Within AMSET without the carriers' screening of phonons (r²SCAN's bands fitted to HSE06's, with spin-orbit coupling), GaBe2CuTe4 (I-42m, no. 121) is found to have an electron mobility at 900 K (AMSET) of 69 cm²/Vs, an AMSET-calculated power factor (PF) at 900 K, maximised over electron concentration of 12.1 μW/(cm K²), an AMSET-predicted Seebeck coefficient α at 900 K for 10¹⁹ cm⁻³ electron doping of -309 μV/K, a maximum n-type thermoelectric figure of merit at 900 K for an assumed κL of 0.73, an electron drift mobility along the second-best axis at T = 900 K from AMSET of 62 cm²/Vs and a polar optical phonon scattering rate of electrons in the pure crystal at 900 K of 60.3 per ps.
The (0 0 1) surface of stannite silver zinc tin sulfide was studied in r²SCAN+rVV10 (remark: may be polar), where its surface energy γ equals 1.29 J/m².
Zn3Rh4Np (P4/mmm, no. 123) was studied in DFT-r2SCAN, where its formation energy equals -0.56 eV/atom.
Na4WO5 (P-1) was studied in r²SCAN+rVV10, where its volume per atom equals 11.6 A^3/atom.
Within DFT-r2SCAN, TaTi7C8 (Fm-3m, no. 225) is found to have a volume per atom of 10.3 A^3/atom.
Within DFT-r2SCAN, RhNi4La (Cmmm, no. 65) is found to have a mean interband contribution to Im ε between 800 and 2500 nm of 43.1, a mean absorption cross section per unit volume of a small sphere in water at wavelengths from 700 to 1350 nm of 4.0 μm² per μm³ and a mean absorption cross section per unit volume of a small sphere in water at wavelengths from 400 to 700 nm of 14.2 μm² per μm³.
The (1 1 0) surface of HgCuAgSiSe4 (I-4, no. 82) was studied in DFT-r2SCAN, where its surface energy γ equals 0.42 J/m².
Within DFT-r2SCAN, the (001) surface of Al11O15N (P1) (remark: may be polar) is found to have a surface energy γ of 1.72 J/m².
Within DFT-r2SCAN, the (170) surface of CaIrSn2 (Cmcm) is found to have a surface energy γ of 0.87 J/m².
Within DFT-r2SCAN, AlCdON (Pmc2_1, no. 26) is found to have an a-axis lattice thermal conductivity at 300 K (r2SCAN, phonon BTE) of 26.15 W/(m K), a lattice contribution to the thermal conductivity along b at 300 K (Boltzmann transport, r2SCAN meta-GGA) of 15.49 W/(m K), a c-axis lattice thermal conductivity at 300 K from the Boltzmann transport equation with r2SCAN of 19.80 W/(m K), a phonon mean free path at 50% cumulative lattice thermal conductivity at 300 K (BTE, r2SCAN) of 161.6 nm, a mean κ_lat at 300 K with no phonon–isotope scattering (r2SCAN phonon BTE) of 21.31 W/(m K) and a four-phonon contribution to the total scattering rate of heat-carrying phonons at 300 K (BTE, r2SCAN) of 8.1 %.
Co3C2O10Se2 (C2/m, no. 12) was studied in r²SCAN+U, where its calculated energy band gap equals 2.70 eV.
Zr3Ni3Sb4 (I-43d) was studied in r²SCAN+rVV10, where its magnetic moment per atom equals 0.00 Bohr magnetons per atom.
Within DFT-r2SCAN, Mn3V2Ti3 (Immm, no. 71) is found to have a volume per atom of 13.6 A^3/atom.
The (3 1 0) surface of OsCoMn6 (Cmmm, no. 65) was studied in DFT-r2SCAN, where its surface energy γ equals 2.23 J/m².
AgGa2AsSe2 (I-4m2) was studied in DFT-HSE06, where its calculated lowest direct bandgap equals 0.84 eV, its D_calc equals 5.44 g/cm³ and its formation energy with respect to competing phases equals 23 meV per atom.
Within linear response in r²SCAN, Zr2GeN (P6_3/mmc, no. 194) is found to have an electron-phonon coupling constant of 0.66.
Within G0W0 from r²SCAN, before the exciton, Al2CTe (I-42d, no. 122) is found to have a one-shot GW bandgap before subtracting the exciton binding energy of 1.71 eV.
Within DFT-r2SCAN, Yb2Zn17 (R-3m) is found to have a formation energy of -0.24 eV/atom.
lithium titanium disulfide (LiTiS2) (R3m, no. 160) was studied in DFT (LDA), where its B0 equals 77 GPa.
The (1 0 3) surface of CoFe5 (P4/mmm, no. 123) was studied in DFT-r2SCAN, where its electron work function equals 4.91 eV.
Within r²SCAN, from the Fermi surface, AuMgCa (Pnma, no. 62) is found to have a direction-averaged plasma frequency of 4.49 eV.
Within r²SCAN+rVV10, arsenic(V) sulfide (As2S5) (Fdd2, no. 43) is found to have a shear modulus of elasticity of 8 GPa and a Young's modulus (Y) of 21 GPa.
Within DFT-HSE06, IrSb2 (P21/c) (temperature: 300) is found to have a κL,c (300 K, BTE, HSE06) of 23.28 W/(m K).
Within perturbation theory (r²SCAN), InSbSe (Pm, no. 6) is found to have an electronic contribution to the dielectric constant as entered in AMSET of 7.8.
hexagonal silver nickelate (P6_3/mmc, no. 194) was studied in DFT-r2SCAN, where its photon-energy span of the hyperbolic band equals 0.23 eV, its C* (CIE L*C*h) equals 7, its CIELAB lightness equals 62, its a* (+ red, − green) equals 0.00, its b* equals -7 and its lowest plasma energy Ep over electric-field directions equals 2.05 eV.
Within DFT-r2SCAN, the (30-31) surface of Ga3Y (P6_3/mmc, no. 194) is found to have a surface energy γ of 1.07 J/m².
The (10-10) surface of Zr2CSb (P63/mmc) was studied in DFT-r2SCAN, where its surface energy γ equals 1.47 J/m².
ordered Cd0.8Zn0.2S (R3m, no. 160) was studied in a photodiode's simulation (drift-diffusion, with HSE06's gap and carriers and r²SCAN's spectrum), where its bandwidth-efficiency product equals 0.00 GHz and its quantum efficiency η at λ = 850 nm equals 0.00 %.
Within anisotropic Eliashberg theory in r²SCAN, Nb2Ba3O7 (I4/mmm, no. 139) is found to have a Tc (anisotropic Eliashberg, r2SCAN, any SOC correction included) of 0.0 K.
MoHfN2 (P-6m2, no. 187) was studied in DFT-HSE06, where its volume per atom equals 10.8 A^3/atom.
Sn3Al2Co3Mg4O16 (Cm, no. 8) was studied in r²SCAN+U, where its volume per atom equals 11.2 A^3/atom.
Within DFT-r2SCAN, B2 RuZr (spin-orbit: if heavy) is found to have a lowest principal resistivity ρ_min at 300 K (phonon scattering only) of 6.18 uOhm cm, a resistivity anisotropy ρ_max/ρ_min of 1.00, a phonon-limited resistivity at 77 K from the Ziman formula (r2SCAN, including any spin-orbit correction) of 0.77 uOhm cm, a relative increase in electron-phonon resistivity with temperature at 300 K in r²SCAN (spin-orbit correction included, if any) of 0.373 % per K, a r2SCAN Drude scattering time τ of electrons at 300 K, including any SOC correction of 34.5 fs and a ħω_p (r2SCAN, incl. any SOC correction) of 4.79 eV.